Formula  System  Method  Shortest H_ads–Ag_surf bond distance [Å]
adsorbed H atom on the bare (111) surface of silver  at an adsorbate coverage of 0.87 per square nanometre  RPBE  1.93